Crystal, Case, Functional, Remark, Result
H3PO4-assisted hydrolysis of the B–N bond in the SiBN cluster model B(OH)2-NHSiH3 in aqueous solution, "associative attack at 1 molar etchant, with 3 more water molecules included explicitly", r2SCAN-D4/SMD//B3LYP-D4, this method missed its lab check, "Gibbs free energy of the reactant complex relative to the separated reactants at 25 °C 16.0 kJ/mol; Gibbs free energy of the first transition state (B-O bond formation) relative to the separated reactants at 25 °C 58.4 kJ/mol; ΔG of the first intermediate (adduct) vs. separated reactants at 25 °C 23.0 kJ/mol; second-intermediate free energy referenced to the free reactants (adduct, 25 °C) 12.8 kJ/mol; TS3 free energy vs. free reactants (B-N bond rupture, 25 °C) 23.3 kJ/mol; Gibbs energy ΔG of the post-reactive complex relative to the reactants at infinite separation (25 °C) -25.3 kJ/mol"
rutile MgF2, P-for-Mg substitution (P(Mg)), HSE06, -, P–F nearest-neighbour bond length for charge +3 1.61 angstrom; off-center displacement of P (charge state +3) 0.00 angstrom; P–F nearest-neighbour bond length for charge +1 1.68 angstrom; off-center displacement of P (charge state +1) 0.04 angstrom; P–F nearest-neighbour bond length for charge 0 1.98 angstrom; off-center displacement of P (charge state 0) 0.01 angstrom